First-principles data

[r2SCAN] Sr2Au4Sn3Sb (P-4m2): plasma frequency = 4.39 eV, rms Fermi velocity = 7.13 ×10⁵ m/s, resistivity times mean free path = 19.4 ×10⁻¹⁶ Ω m², lowest plasma frequency = 3.29 eV, highest plasma frequency = 4.85 eV, resistivity times mean free path along best axis = 15.9 ×10⁻¹⁶ Ω m²